Calculated properties

r2SCAN+rVV10 run on YCl3 (yttrium trichloride) in C2/m finished: K/G = 2.06, P-wave velocity V_P = 2.80 km/s, transverse sound velocity = 1.52 km/s, average sound velocity = 1.70 km/s, T_D = 163 K, lower limit of lattice thermal conductivity = 0.34 W m⁻¹ K⁻¹
r2SCAN meta-GGA run on LaMgPd4 in F-43m (remark: metallic, and in good metals electrons carry most of the heat) finished: K/G = 3.40, P-wave velocity V_P = 4.34 km/s, transverse sound velocity = 1.99 km/s, average sound velocity = 2.25 km/s, T_D = 252 K, lower limit of lattice thermal conductivity = 0.66 W m⁻¹ K⁻¹